Computed values

When the Mn_Fe defect (next to 8 Fe) in monoclinic AlFe5 (C2/m) (substitution level 1/20) is calculated with DFT-PBEsol, the substitution energy is 0.27 eV.
When vanadium on the molybdenum site (site 3 of 3) in trigonal HfMoN2 (P312) (substitution level 1/9) is calculated with DFT (r2SCAN), the substitution energy is -0.86 eV.
We ran r2SCAN+D3(BJ)-ATM on the I_Se defect (3-fold site) in a sheet of HfSe3 (substitution level 1/48) (remark: doubtful: it includes the strain energy of another functional's geometry) and found that its substitution energy is 0.30 eV.
When the Sn_Ga defect in orthorhombic GaIr2Y5 (Fmmm) (substitution level 1/4) is calculated with r2SCAN+SOC (remark: doubtful: it includes the strain energy of another functional's geometry), the substitution energy is -0.64 eV.
When the S_P defect in hexagonal P2PdW (P6_3/mmc) (substitution level 1/16) is calculated with SevenNet-0 (machine-learned potential), the substitution energy is -0.11 eV.
When K substituting for Rb in Cs4RbCuO2Se (P4/mmm) (1 in 4) is calculated with MACE-MPA-0 (machine-learned potential), the substitution energy is 0.02 eV.
When the W_Mn defect in rock-salt MnN (Fm-3m) (substitution level 1/16) is calculated with DFT-PBEsol (remark: not the ground state), the substitution energy is 0.38 eV.
When the Cl_S defect (site 5 of 5) in monoclinic HgPb2S5Sn2 (Cm) (substitution level 1/15) is calculated with optPBE-vdW (remark: doubtful: it includes the strain energy of another functional's geometry), the substitution energy is -0.38 eV.
When Ag substituting for Zn (9-fold site) in Ba2Zn2Al (C2/m) (1 in 12) is calculated with vdW-DF-cx (remark: doubtful: it includes the strain energy of another functional's geometry), the substitution energy is -0.26 eV.
When the Ti_Sc defect in tetragonal HfIr2Sc (P4/mmm) (substitution level 1/8) is calculated with hybrid DFT (HSE06), the substitution energy is 0.92 eV.
When the Bi_Sc defect in rhombohedral ClHSc (R-3m) (substitution level 1/8) is calculated with HSE06+D3(BJ), the substitution energy is 4.58 eV.
We ran DFT (r2SCAN) on the Sn_In defect in hexagonal InPd2Sb (P-6m2) (substitution level 1/8) and found that its substitution energy is -0.02 eV.
When the Cd_Au defect (site 1 of 3) in orthorhombic Au4Ga3La2Si (C222) (substitution level 1/12) is calculated with DFT (r2SCAN), the substitution energy is 0.53 eV.
When the Si_B defect in orthorhombic BCuSSe (I2_12_12_1) (substitution level 1/10) is calculated with hybrid DFT (HSE06) (remark: doubtful: it includes the strain energy of another functional's geometry), the substitution energy is 1.83 eV.
When Sc substituting for Ba in 2H-BaNiO3 (P63/mmc) (1 in 6) is calculated with DFT-PBEsol, the substitution energy is 0.10 eV.
We ran DFT (r2SCAN) on the Cs_Rb defect in cubic O3RbU (Pm-3m) (substitution level 1/8) and found that its substitution energy is 0.40 eV.
When the Fe_Hf defect in AlB2-type B2Hf (P6/mmm) (substitution level 1/8) is calculated with TM (remark: doubtful: the run may have ended in a false, metastable or unconverged electronic or spin state), the substitution energy is 4.62 eV.
We ran rev-vdW-DF2 on the Hf_Nb defect in monoclinic Fe2Nb8PdSb4 (C2) (substitution level 1/16) (remark: doubtful: it includes the strain energy of another functional's geometry) and found that its substitution energy is -0.41 eV.
We ran DFT (r2SCAN) on the Pb_Sc defect in monoclinic Li2ScSe4Y (P2/m) (substitution level 1/4) and found that its substitution energy is 4.54 eV.
When Zn substituting for Al in LiHfPtAl (F-43m) (1 in 8) is calculated with SevenNet-l3i5 (machine-learned potential), the substitution energy is 0.41 eV.
We ran WC on In substituting for Ga (6-fold site) in BaIr2Ga3 (Cmcm) (1 in 12) (remark: doubtful: it includes the strain energy of another functional's geometry) and found that its substitution energy is 0.68 eV.
When the Fe_V defect in orthorhombic MgO3V (Cmcm) (substitution level 1/8) is calculated with DFT (r2SCAN), the substitution energy is 4.04 eV.
When the Cu_Fe defect in B20 FeSi (substitution level 1/16) is calculated with PET-OMat-S (machine-learned potential), the substitution energy is 0.98 eV.
We ran PET-MAD-S 1.6 (machine-learned potential) on the Bi_Mo defect in A15 GeMo3 (Pm-3n) (substitution level 1/24) and found that its substitution energy is 4.39 eV.
We ran SevenNet-0+D3(BJ) (machine-learned potential) on the O_F defect (next to 6 F and 3 La) in trigonal F3La (substitution level 1/54) and found that its substitution energy is 3.28 eV.
When the In_Ge defect in cubic Ge3P4 (P-43m) (substitution level 1/24) is calculated with BLYP+D3(BJ)-ATM, the substitution energy is 0.49 eV.
We ran r2SCAN+SOC on the Br_S defect in monoclinic Ag2GeHgSTe3 (Cm) (substitution level 1/4) (remark: doubtful: it includes the strain energy of another functional's geometry) and found that its substitution energy is 0.20 eV.
When the W_Nb defect in orthorhombic La3NbO7 (C222_1) (substitution level 1/4) is calculated with GAM (remark: doubtful: it includes the strain energy of another functional's geometry), the substitution energy is 2.96 eV.
We ran PET-MAD-S 1.6 (machine-learned potential) on the Ir_In defect in alpha-CuInSe2 (substitution level 1/8) and found that its substitution energy is 2.87 eV.
When the Au_Pd defect in tetragonal AgPdZn2 (P4/mmm) (substitution level 1/8) is calculated with SevenNet-l3i5 (machine-learned potential), the substitution energy is 0.76 eV.
When the Bi_Te defect in a sheet of Ga2S2Te (substitution level 1/12) is calculated with DFT-PBEsol, the substitution energy is -0.02 eV.
When Al substituting for Ga in V2GaC (P63/mmc) (1 in 8) is calculated with DFT (r2SCAN), the substitution energy is 0.02 eV.